First-principles data

## C$_{3}$H$_{5}$N$_{3}$O$_{8}$ [No. 36], under 4 GPa pressure
HISS results
remark: doubtful
effective mass of electrons: 5.79 m_e

## BeZn$_{2}$Se$_{2}$Te [No. 156]
TM results
effective mass of electrons: 0.15 m_e

## C$_{2}$HgN$_{2}$Se$_{2}$ [No. 14]
r2SCAN+D3(BJ) results
effective mass of electrons: 1.05 m_e

## Hf$_{3}$ZrS$_{5}$Se$_{3}$ [No. 156]
r2SCAN+D3(BJ) results
effective mass of electrons: 0.49 m_e

## LaYSiN2O2 [P3m1], on the lattice of LaYCN2O2
LDA results
effective mass of electrons: 0.38 m_e

## Cs2TlAlCl6 [Fm-3m]
HSE06 results
effective mass of electrons: 0.45 m_e

## KAg$_{3}$CdC$_{6}$N$_{6}$ [No. 149], (0001) in-plane biaxial strain of +0.5%
MS1 results
effective mass of electrons: 0.62 m_e

## Cs2CaSnO4 [P2/m]
PBEsol results
effective mass of electrons: 0.31 m_e

## C$_{22}$H$_{24}$S$_{2}$ [No. 2]
mBEEF results
remark: doubtful: the result may owe much to the strain of another method's geometry
effective mass of electrons: 5.01 m_e

## CsGaSe$_{2}$ [No. 15]
PBEsol results
remark: doubtful: two programs disagree under PBEsol
effective mass of electrons: 0.62 m_e

## SnGeSTe [No. 6], -1.5% uniaxial strain parallel to [010]
r2SCAN+rVV10 results
effective mass of electrons: 0.30 m_e

## LiSeO$_{4}$ [No. 2]
PBEsol results
effective mass of electrons: 1.13 m_e

## BePb$_{3}$S$_{2}$Se$_{2}$ [No. 160]
OFR2 results
effective mass of electrons: 0.79 m_e

## aluminum oxide bromide (AlOBr) [No. 59]
rVV10 results
effective mass of electrons: 0.29 m_e

## Ga2AlB2P5 [R3m], +2% uniaxial strain along [0001], other dimensions held
PBEsol results
effective mass of electrons: 0.37 m_e

## pyrochlore-type scandium pyrosilicate, strained +6.75% in shear between [001] and [110]
SCAN results
effective mass of electrons: 2.24 m_e

## K$_{2}$SI$_{3}$Br$_{3}$ [No. 42], (001) in-plane biaxial strain of +0.8%
HSE06 results
effective mass of electrons: 0.31 m_e

## BaPb$_{5}$O$_{6}$ [No. 12]
PBEsol results
effective mass of electrons: 0.21 m_e

## CFN [Imm2]
HSE03 results
effective mass of electrons: 0.78 m_e

## CuMn$_{2}$InS$_{4}$ [No. 121]
PBEsol results
remark: doubtful
effective mass of electrons: 0.99 m_e

## Ge$_{2}$HCl$_{5}$ [No. 14]
r2SCAN+D3(BJ) results
effective mass of electrons: 1.47 m_e

## Na6AsPS8 [Pm]
PBEsol results
remark: doubtful
effective mass of electrons: 1.81 m_e

## SnGa$_{4}$S$_{7}$ [No. 7]
PBEsol results
effective mass of electrons: 0.35 m_e

## Pb$_{5}$SnS$_{3}$Te$_{3}$ [No. 156]
PBEsol results
remark: doubtful: the gap is so narrow that the bands may be inverted
effective mass of electrons: 0.13 m_e

## Al2Ti2O7 [C2/m]
TASK results
effective mass of electrons: 1.88 m_e

## SNF3 [Pnma], at 6 GPa
r2SCAN+D3(BJ) results
effective mass of electrons: 0.74 m_e

## CaCdPH [No. 186], (0001) in-plane biaxial strain of -1%
r2SCAN results
effective mass of electrons: 0.46 m_e

## Li$_{2}$MgCl$_{4}$ [No. 65], in the unit cell of Li$_{2}$MgBr$_{4}$
r2SCAN results
effective mass of electrons: 0.44 m_e

## β-dizinc pyrophosphate
r2SCAN results
effective mass of electrons: 0.43 m_e

## MgHg$_{2}$ZnTe$_{4}$ [No. 25], -2% uniaxial strain parallel to [001]
PBEsol results
effective mass of electrons: 0.04 m_e

## C$_{6}$H$_{12}$O$_{6}$Re$_{2}$S$_{2}$ [No. 2], under 4 GPa pressure
r2SCAN+rVV10 results
remark: doubtful
effective mass of electrons: 2.35 m_e

## carobbiite (potassium fluoride)
LDA (VWN) results
effective mass of electrons: 0.53 m_e